First-principles data

[r²SCAN+rVV10] Pnma Nb2C(100) on R-3m BaGeF6(11-20), fit 2: shortest nearest-neighbour distance across the interface = 2.34 Å, dipole potential step across the interface = 0.514 eV
[r²SCAN+rVV10] cubic sodium bromide (100) on a cubic carbon(100) substrate: shortest nearest-neighbour distance across the interface = 2.59 Å
[r²SCAN+rVV10] fcc palladium(100) on a hexagonal gallium nitride (101̄0) substrate: shortest nearest-neighbour distance across the interface = 2.05 Å, dipole potential step across the interface = 0.132 eV
[r²SCAN+rVV10] cubic LaZn(111) on a cubic carbon(111) substrate, lattice match 3: shortest nearest-neighbour distance across the interface = 2.02 Å